Compound  Space group  System  Method  Result
SnGe  F-43m  neutral Ge vacancy, 32-atom cell  r2SCAN  density of states within about 0.4 eV of the Fermi level 0.248 states/eV per atom
Nb3HfN4  Imm2, #44  -  PBE  formation energy -1.3 eV/atom
ordered YSc0.5Al0.5N2  R3m, #160  -  PET-OMAD-S (machine-learned potential)  elastic constant C44 117.1 GPa
VLiO2  R-3m, #166  (11-20)-oriented surface, 5.5 Å film  PET-MAD-S 1.6 (machine-learned potential)  surface energy 1.4 J/m2